First-principles data

A neutral vacant Bi site in Ti2MoBi (P4/mmm, no. 123) (simulation box of 32 atoms) was studied in r²SCAN, where its mean radial shift ⟨Δr⟩ of the defect's first neighbours (negative if inward) equals -0.050 Å and its maximum change in position of a host atom equals 0.142 Å.
a (11-20)-oriented Ru3PtAl4 surface (R-3m, no. 166) (film thickness 8.4 Å) was studied in HSE (remark: doubtful: it includes the strain energy of another functional's geometry), where its E_surf equals 2.5 J m⁻².
Ag incorporated on the Cu sublattice in CuO (I4/m, no. 87) (on 1 of 16 sublattice sites) was studied in TM, where its average DOS within approximately ±0.4 eV of the Fermi level equals 0.511 states/eV per atom.
Within PBEsol+D3, a (11-20)-oriented ordered Mg0.4Cd0.6Te surface (R3m, no. 160) (film thickness 9.2 Å) (remark: doubtful: it includes the strain energy of another functional's geometry) is found to have an E_surf of 0.4 J m⁻².
Within DFT-LDA, Ge incorporated on the In sublattice (site 4 of 4) in CdIn4P4S (R3m, no. 160) (on 1 of 16 sublattice sites) (remark: doubtful: it includes the strain energy of another functional's geometry) is found to have an energy of substitution of 1.1 eV.
Zn6S5Se (C2, no. 5) was studied in Stillinger-Weber (force field), where its cell volume per atom equals 20 A^3/atom.
Within r²SCAN, La3NiSi3 (Imm2, no. 44) is found to have a calculated Eg of 0.0 eV.
a (10-10)-oriented NbTi2C3 surface (P-3m1, no. 164) (film thickness 13.3 Å) was studied in HSEsol (remark: doubtful: it includes the strain energy of another functional's geometry), where its E_surf equals 4.1 J m⁻².
Within DFT-LDA, O incorporated on the F sublattice (site 1 of 3) in CaPdF5 (C2/c, no. 15) (5% O doping) (remark: doubtful) is found to have a calculated max. energy gap near EF of 0.542 eV.
BeS (P-3m1, no. 164) was studied in sX-LDA, where its harmonic mean of the directional hole effective masses equals 0.811 m₀.
Within r2SCAN+SOC, a (010)-oriented Ba2CN2I2 surface (C2/m, no. 12) (film thickness 7.1 Å) is found to have a VBM depth below vacuum of 5.1 eV.
Within r2SCAN+SOC, a neutral vacant Ru site (next to 9 Al, 1 Ni and 4 Ru) in Ru3NiAl6 (Amm2, no. 38) (simulation box of 30 atoms) is found to have an average DOS within approximately ±0.4 eV of the Fermi level of 0.348 states/eV per atom.